Calculated properties

Fe2 Ni1 Pt1 (Pmmm), +1.6% biaxial strain in the (010) plane, other dimensions held
functional: DFT-LDA
magnetic moment: 1.6 μB/atom

Fe1 Nb1 O6 Sr2 (P4/mmm)
functional: DFT (PBEsol)
magnetic moment: 0.4 μB/atom

S1 Se1 V1, isolated sheet
functional: r2SCAN meta-GGA
magnetic moment: 0.3 μB/atom

ordered CrP0.5As0.5 (P-6m2)
functional: revPBE
magnetic moment: 1.1 μB/atom

Fe1 Nb1 S4 (P-6m2), +1.5% biaxial strain in the (0001) plane
functional: vdW-DF2
magnetic moment: 0.3 μB/atom

Mo1 N2 Ti1 (P3m1)
functional: WC
magnetic moment: 0.0 μB/atom

Mn1 Ni2 Zn1 (Pmmm), +4.5% shear strain between [010] and [100]
functional: WC
magnetic moment: 1.1 μB/atom

VNbSe4 (P-6m2), on the lattice of VNbS4
functional: DFT-LDA
magnetic moment: 0.1 μB/atom

Cr2PtSe2Te4 (P3m1)
functional: DFT (PBE)
magnetic moment: 0.6 μB/atom

CdFeSTe (Pmmm)
functional: DFT (PBEsol)
magnetic moment: 0.0 μB/atom

Cr1 Cu1 O2 (C2/m), +0.8% uniaxial strain along [001]
functional: DFT (PBEsol)
magnetic moment: 0.0 μB/atom

B2 CoFe (Pm-3m), at 7.5 GPa
functional: PBE+D2
magnetic moment: 2.2 μB/atom
experiment: CoFe (CuZn type, Pm-3m) at ambient pressure: saturation moment per atom 2.35 μB (0 K, ordered state)